Computed values

Calculations on Sn2PbSrO6 (R3) with optB88-vdW (remark: doubtful: the cell and its end members may not have kept one structure) yield an energy of mixing from PbSnO3 and SrSnO3 in the R-3 structure of 1.238 meV/atom.